First-principles data

crystal	space group	case	theory	result
intermetallic Au3Cu	No. 12	-	r²SCAN	D(E) averaged from about 0.4 eV below to about 0.4 eV above E_F 0.288 states/eV per atom
BPSe4	No. 82	(100) surface, 8.4 Å thick film	TM	ionisation energy 5.3 eV
BaCoO3	Cmcm	(100) surface, 11.4 Å film	r2SCAN+rVV10	largest local magnetic moment (spin contribution) 1.983 μ_B
HgZn5Se6	P1	neutral Hg-on-Zn antisite (site 1 of 5), 24-atom cell, from the pure elements	GGA-PBEsol	formation energy E_f 1.0 eV